Computed values

Formula, Space group, Case, expt., Method, Remark, Result
CdHf6N4, Cmcm, -, -, DFT (r2SCAN), -, E_form -1.4 eV/atom
defect chalcopyrite CdAl2Te4, -, -, "density 5.1 g/cm³ (defect chalcopyrite, structure assignment uncertain)", HSE06+D3, -, calculated lowest direct bandgap 2.66 eV; bandgap calculated with spin–orbit coupling (SOC) 2.17 eV; density 5.23 g cm⁻³; decomposition energy ΔEd (compound minus competing phases) -25 meV atom⁻¹
ullmannite-type BiIrSe, -, -, -, hybrid DFT (HSE06), -, E_form -0.4 eV/atom
HfAg, P4/nmm, (001) face, -, DFT (r2SCAN), -, Ead of H using r²SCAN -0.22 eV
Mg3Ni3MnO8, R-3m, -, -, r²SCAN+U, -, E_form -2.1 eV/atom
Zr6Co7Al16, Fm-3m, -, -, DFT (r2SCAN), -, magnetic moment per atom 0.3 μB per atom
cubic Cs2AgBiCl6, -, -, -, r²SCAN+rVV10, -, shear modulus G 12 GPa; elastic modulus 32 GPa
YIn3N4, Cm, -, -, DFT (r2SCAN), -, E_form -0.5 eV/atom
ThNi, Pnma, (101) face, -, DFT (r2SCAN), "on (101), N next to Th, H to Ni and Th", kinetic barrier to dissociation of surface-bound NH3 with the r2SCAN meta-GGA 0.63 eV; r2SCAN final-state (FS) energy of NH3 split into neighbouring adsorbates -2.24 eV; ETS for NH3 dissociation in r2SCAN -0.219 eV
Ca2Ga2O5, Ima2, (010) face, -, DFT (r2SCAN), "on (010), C next to Ga, H to O", r2SCAN final-state (FS) energy of CH4 split into neighbouring adsorbates -0.66 eV
CdZnTe2, I-42d, -, -, hybrid DFT (HSE06), -, calculated lowest direct bandgap 1.88 eV; bandgap calculated with spin–orbit coupling (SOC) 1.59 eV
Sc2CuSi2, P4/mbm, -, -, DFT (r2SCAN), -, shear modulus G 75 GPa; elastic modulus 184 GPa